- the reaction Ir(cyclo[CCHCHCHCH])* → Ir* + cyclo[CCHCHCHCH]* on Ir(211): harmonic transition-state theory on r2SCAN+rVV10//rev-vdW-DF2 (remark: the same calculation in rev-vdW-DF2 missed its lab check on barriers) log10 k<sub>fwd</sub> (s⁻¹) at 200 °C -1.9, log10 k<sub>fwd</sub> (s⁻¹) at 300 °C 0.7, log10 k<sub>fwd</sub> (s⁻¹) at 400 °C 2.6, log10 of the reverse rate constant in s⁻¹ at 300 °C, per site at unit coverages 1.9
- NiCl<sub>2</sub> (10-14) surface, ligand transfer Cl* + CF3COOH → CF3COO* + HCl, which hands CF3COO to a top Ni atom (originally bonded to 5 Cl), 1.44 nm² cell: rev-vdW-DF2//r2SCAN+rVV10 (remark: not checked against measurements) adsorption energy before reaction (negative if bound) -0.79 eV, reaction energy from the separated reactants to the separated products 0.61 eV, ΔE<sub>rxn</sub> (separated reactants → adsorbed products, before desorption) 0.21 eV, energy to desorb the gaseous product 0.41 eV, reaction energy from the separated reactants to the separated products, in the surface's lowest form found 0.45 eV
- scission of chemisorbed CHC into adsorbed C2 and adsorbed H on CsCl-type RuSi(110) with Ru/Si termination: harmonic transition-state theory on RPBE//rev-vdW-DF2 (remark: the surface itself rearranges) log10 k<sub>fwd</sub> (s⁻¹) at 200 °C -3.0, log10 k<sub>fwd</sub> (s⁻¹) at 300 °C -0.2, log10 k<sub>fwd</sub> (s⁻¹) at 400 °C 1.7, log10 of the reverse rate constant in s⁻¹ at 300 °C, per site at unit coverages 6.2
- a 3-layer stack of MoS2 in AbA BcB CaC stacking, sites lettered from the bottom, anions in capitals, in an applied vertical field D/ε0, positive upward, atoms held fixed, steps are vacuum above minus below, without the applied field's own drop: HSE06 on r2SCAN+rVV10 geometries (remark: not checked against measurements) Δφ (D/ε<sub>0</sub> = -2 V/nm) -3142.5 mV, Δφ (D/ε<sub>0</sub> = 0 V/nm) -101.0 mV, Δφ (D/ε<sub>0</sub> = 2 V/nm) 2940.2 mV
- bare Ru(0001), reacted PCl3 (split into P (on Ru) and 3 × Cl (on Ru)), coverage 0.99 per nm²: r2SCAN on r2SCAN+rVV10 geometries (remark: other products may be lower) WF after adsorption 4.99 eV
- β-Si<sub>3</sub>N<sub>4</sub> (0001) slab with 6.0 surface NH<sub>2</sub> and 6.0 surface NH per square nanometer, etch step (*N)2SiF2 + H2O(g) → (*N)SiF2(OH) + *NH (H2O breaking the Si-N back bond; once the site has reacted with 1 HF; the site also has a dative bond to *NH2), 1.50 nm² cell: transition-state theory on ωB97M-V//r2SCAN+rVV10 (remark: r2SCAN+rVV10 missed its lab check on barriers; a higher saddle may lie on the way) log10 of the rate of passing over the activation barrier in s⁻¹ per available site, gas reactant at 1 Torr, 25 °C -8.4, log10 of the rate of passing over the activation barrier in s⁻¹ per available site, gas reactant at 1 Torr, 250 °C -4.2, log10 of the rate of passing over the activation barrier in s⁻¹ per available site, gas reactant at 1 Torr, 600 °C -1.9, log10 of the surface reaction rate constant in s⁻¹ at 25 °C, from the adsorbed state -6.2, log10 of the surface reaction rate constant in s⁻¹ at 250 °C, from the adsorbed state 1.5, log10 of the surface reaction rate constant in s⁻¹ at 600 °C, from the adsorbed state 5.5
- Zr<sub>5</sub>Rh<sub>2</sub>In<sub>4</sub> (Pbam), r2SCAN structure, axes c < a < b: LAK Sharvin conductance per unit area through the (111) plane 0.330 ×10¹⁵ S/m²
- baddeleyite-type HfO<sub>2</sub>, F<sub>O</sub>-Si<sub>Hf</sub> pair, in its lowest form at each charge: DFT (r2SCAN) (remark: not checked against measurements) V<sub>rel</sub> (q = 0) 1.9 Å^3
- short-circuited W(110)/Hf<sub>0.5</sub>Zr<sub>0.5</sub>O<sub>2</sub>(001)/W(110) capacitor with a polar Pca2_1 film, 8 cation planes thick, ordered alloy, bcc W strained to fit the film, abrupt single-domain model, polarization counted from cubic fluorite, polarized from bottom to top, with one O moved from the film's outermost layer into the electrode at the bottom interface, one per 79 Å², neutral cell, planes counted from the interface that the polarization points away from: r2SCAN+rVV10 (remark: not checked against measurements; the moved atom left the layer that it was put in) layer-resolved defect-induced band shift vs. E<sub>F</sub> (cation layer 7) 0.03 eV, layer-resolved defect-induced band shift vs. E<sub>F</sub> (cation layer 8) 0.01 eV
- gas-phase reaction NH3 + SiF(OSiH3)3 → HF + Si(NH2)(OSiH3)3, second reactant: a molecular model of a fluoride; surface modeled: silica: transition-state theory with Eckart tunneling on ωB97M-V//ωB97X-D3(BJ) (remark: not checked against measurements) log10 per-collision reaction probability (HPL, 100 °C) -17.9, log10 per-collision reaction probability (HPL, 200 °C) -15.2, log10 per-collision reaction probability (HPL, 300 °C) -13.4, log10 per-collision reaction probability (HPL, 400 °C) -12.1
- CH<sub>3</sub>C(C)CH<sub>2</sub>* → CH<sub>3</sub>C(C)CH* + H* on the Al-terminated Al<sub>3</sub>Ti(110) surface: harmonic transition-state theory on optB88-vdW//rev-vdW-DF2 (remark: the same calculation in rev-vdW-DF2 missed its lab check on barriers) log10 k<sub>fwd</sub> (s⁻¹) at 200 °C 1.6, log10 k<sub>fwd</sub> (s⁻¹) at 300 °C 3.8, log10 k<sub>fwd</sub> (s⁻¹) at 400 °C 5.3, log10 of the reverse rate constant in s⁻¹ at 300 °C, per site at unit coverages 3.0
- one Rh atom on free-standing pristine graphene, at 4% biaxial tension: rev-vdW-DF2 on r2SCAN+rVV10 geometries (remark: not checked against measurements) activation energy for penetration of the sheet from the site where it lands 6.64 eV
- LuIr3B2 (P6/mmm), r2SCAN structure: LAK ρλ along the a axis at constant λ 24.7 ×10⁻¹⁶ Ω m², resistivity–mean free path product for transport along c, constant-λ approximation 9.94 ×10⁻¹⁶ Ω m², ρ×λ figure of merit (constant mean free path, from the isotropic average of the conductivity tensor) 16.5 ×10⁻¹⁶ Ω m²
- TiN(111) ending in a complete oxygen layer at the would-be nitrogen sites, with every third O atom bonded to H, reaction O-H* + MoCl5 → O-MoCl4* + HCl, 0.93 nm² cell: r2SCAN+rVV10 (remark: not checked against measurements) adsorbed-product state energy with respect to the isolated reactants -1.40 eV, reaction energy from the separated reactants to the separated products -1.20 eV, ΔE<sub>des</sub> (gaseous product) 0.20 eV
- Si-I, Au<sub>Si</sub>-H<sub>i</sub> pair, charge -1, spin 1/2, about C1 symmetry, nucleus: Au with 1 H at 1.62 Å and 4 Si at 2.39 to 2.45 Å, part of the defect, 2.45 Å from the atom with the most spin: hybrid DFT (HSE06) (remark: transition-metal guests' couplings missed their lab check; the orbital term is left out, and may be large) ¹⁹⁷Au isotropic hyperfine coupling constant -26.6 MHz, ¹⁹⁷Au anisotropic hyperfine coupling b (A<sub>∥</sub> = a + 2b) 19.2 MHz
- non-crystalline In-Ga oxide of metal composition In:Ga = 1:1, O atom (bonded to 2 In and 2 Ga; 3.06 Å from the defect) at an O vacancy holding one H (charge -1; as H on metal; the missing O was bonded to 1 In and 2 Ga; nearest metals In at 1.5 Å, Ga at 1.7 Å, Ga at 2.7 Å, Ga at 3.5 Å and In at 3.7 Å): DFT (r2SCAN) (remark: not checked against measurements; a learned potential made the glass; metals trap two of the electrons, and in HSE06 such forms are almost never as stable as charge +1; without the cell's charged background, about 0.2 eV higher per unit of positive charge; with the core hole its sign may differ) initial-state O 1s core-level binding energy shift relative to the O average in the defect-free film 0.28 eV, change in the atom's initial-state O 1s binding energy on introducing the defect -0.20 eV
- one Au atom on free-standing monolayer 1T-HfS2 with one S vacancy in the upper face, where it lands from below: r2SCAN+rVV10 (remark: the spin state depends on the k-mesh) total spin magnetic moment 1 μB
- NH<sub>3</sub>-mediated Si–N bond cleavage in the Si(NH<sub>2</sub>)<sub>3</sub>-NHSiH<sub>3</sub> cluster model of SiN_x in water, 3 further explicit waters, etchant at 1 mol/L, associative path: LC-ωPBE-D3(BJ)/SMD//B3LYP-D4 (remark: this method missed its lab check; ωB97M-V's Si-N barriers are far below those from measured etch rates) largest free energy barrier at 25 °C measured from the reactants or any preceding minimum 102.3 kJ/mol, log10 k (Eyring, per bond, k in s⁻¹, 25 °C, 1 M etchant) -5.1
- reactant complex of the gas-phase ligand exchange Al(CH3CH(CH3)O)(CH3)2 + BH3 → AlH(CH3)2 + BH2OCH(CH3)2, singlet: ωB97X-D3(BJ) entropy with respect to the infinitely separated reactants (298 K, 1 bar) -179.5 J/(mol K), length of the extra aluminum-boron bond connecting the two reaction partners 2.17 Å, Mayer bond order of the additional Al–B bond between the two reactants 0.34, length of the extra carbon-boron bond connecting the two reaction partners 1.70 Å, Mayer bond order of the additional C–B bond between the two reactants 0.82, overall charge on the first reactant's atoms by Hirshfeld (stockholder) partitioning 0.22 e
- gaseous ReCl3⁺, quartet, cation of: rhenium trichloride: PBE0-D3(BJ)//ωB97X-D3(BJ) (remark: the doublet is spin-contaminated, so the true gap may differ much) change in electronic energy from quartet to doublet 0.57 eV
- reaction RhF6(g) + 5 SiH2I2(g) → RhSi(s) + 3/2 SiF4(g) + 5/2 SiI4(g) + 5 H2(g): r2SCAN+rVV10//rev-vdW-DF2 (remark: this method missed its lab check, putting depositions too far uphill) reaction energy (electronic) -17.35 eV, reaction Gibbs energy at 200 °C with all gaseous species at partial pressures of 1 bar -18.52 eV, reaction Gibbs energy at 300 °C with all gaseous species at partial pressures of 1 bar -18.73 eV, reaction Gibbs energy at 400 °C with all gaseous species at partial pressures of 1 bar -18.96 eV
- YCoGa<sub>5</sub> (P4/mmm), r2SCAN structure: DFT (r2SCAN) ρλ along the a axis at constant λ 14.0 ×10⁻¹⁶ Ω m², resistivity–mean free path product for transport along c, constant-λ approximation 27.4 ×10⁻¹⁶ Ω m², ρ×λ figure of merit (constant mean free path, from the isotropic average of the conductivity tensor) 16.7 ×10⁻¹⁶ Ω m²
- amorphous InGaZnO4, O atom (bonded to 2 In and 1 Zn; 2.59 Å from the defect) at interstitial H (charge -1; as H on metal; nearest metals Zn at 1.6 Å, In at 2.0 Å, Zn at 2.5 Å, Zn at 2.5 Å and Ga at 3.0 Å): DFT (r2SCAN) (remark: such values missed their lab check; a learned potential made the glass; usually not the lowest form at this charge) ¹⁷O quadrupolar coupling constant C_Q 4.65 MHz, quadrupolar asymmetry parameter η<sub>Q</sub> 0.20
- addition reaction MoOF<sub>4</sub> + BCl<sub>3</sub> → Mo(BCl<sub>2</sub>O)ClF<sub>4</sub> in the gas phase: transition-state theory with Eckart tunneling on PW6B95-D3(BJ)//ωB97X-D3(BJ) (remark: not checked against measurements; may be far slower at low pressure) log10 rate constant (cm3 molecule-1 s-1, 100 °C, high-P limit) -23.8, log10 rate constant (cm3 molecule-1 s-1, 200 °C, high-P limit) -21.8, log10 rate constant (cm3 molecule-1 s-1, 300 °C, high-P limit) -20.5, log10 rate constant (cm3 molecule-1 s-1, 400 °C, high-P limit) -19.6
- isolated neutral Ti–In diatomic system, lowest electronic state found, the interaction energy over the bare nuclei's repulsion: scalar-relativistic r2SCAN (remark: not checked against measurements; r2SCAN's free Ti atom has a configuration that isn't the lowest in CCSD(T)) screening function φ(1.6 Å) 0.00143, screening function φ(1.8 Å) 0.000694, screening function φ(2 Å) 0.000235, screening function φ(2.2 Å) -2.89e-05, screening function φ(2.4 Å) -0.000169
- polar orthorhombic (Pca21) HfO2 with Ba on 3.12% of the cation sites and compensating vacancies on 1.56% of the O sites, clamped to the polar phase's (111) plane at -2% biaxial strain, in its own lowest orientation, one quasi-random Hf31BaO63 cell: DFT (LDA) (remark: not checked against measurements) relative energy with respect to the ferroelectric Pca2_1 film 0.0 meV per formula unit
- GaSb (F-43m), substitutional Tl solute on the Ga site at a coherent (111) twin boundary, a rotation twin, charge 0: DFT (r2SCAN) net atomic charge of Tl from Bader analysis, site nearest the fault plane 0.12 e, nearest-neighbor distance of Tl on the site nearest the fault plane 2.827 Å, Bader charge on Tl in the bulk-like region far from the fault 0.11 e, d<sub>NN</sub>(Tl) far from the fault 2.824 Å, relaxation volume at a bulk-like site far from the fault plane 14.9 Å^3
- the gas-phase dissociation Ir(acac)(cod)⁻ → Ir(cod) + acac⁻, acac: acetylacetonato, cod: 1,5-cyclooctadiene: ωB97M-V//ωB97X-D3(BJ) (remark: not checked against measurements) reaction energy for dissociation at 0 K 2.64 eV
- near-interfacial V_O in an amorphous Al<sub>2</sub>O<sub>3</sub>/InGa<sub>3</sub>Zn<sub>2</sub>O<sub>8</sub> bilayer, both layers amorphous, 2.4 Å into the amorphous InGa3Zn2O8 from interface 1, at a site bonded to 2 Ga + 2 Zn, Fermi level at the VBM of amorphous InGa3Zn2O8, against O2 molecules: HISS (remark: one site in one model; includes a wider rearrangement of the stack; not converged with the cell's size; not checked against measurements) formation energy (q = +1) 1.04 eV, formation energy (q = 0) 4.25 eV
- Sb_i in amorphous InGaZnO<sub>4</sub>, charge +5, mean over cells: r2SCAN+rVV10 on r2SCAN geometries (remark: not checked against measurements; a learned potential made the glass; a saddle is unconfirmed; a lower path may be missing) energy barrier to migrate 10 Å from the most stable site 5.52 eV
- clean Rh(111), surface Rh atom (bonded to 9 Rh, and to W of the adsorbate; 0.1 Å above the adsorbate-free surface's top heavy atom) beside intact adsorbed WF6, coverage 1.01 per nm²: PBEsol ΔSCF on r2SCAN+rVV10 geometries (remark: its lab check passed, but had no case like this) Fermi-referenced Rh 3d5/2 XPS binding energy calibrated to a single measured peak 307.19 eV, E<sub>B</sub>(Rh 3d5/2) − E<sub>B</sub>(substrate Rh 3d5/2) -0.03 eV
- clean Si0.75Ge0.25(001)-2×1, band of the antisymmetric Si-Cl stretch of Cl bonded to Si (one mode per cell) at the reacting site after the step SiH2Cl2(g) → SiHCl2* + H* (at the two atoms of one dimer (bare Si and bare Si)), 2.4 nm² cell: rev-vdW-DF2 (remark: not checked against measurements; the product may have lower forms) integrated IR absorption intensity per cell, polarised along the surface normal 0.5 km/mol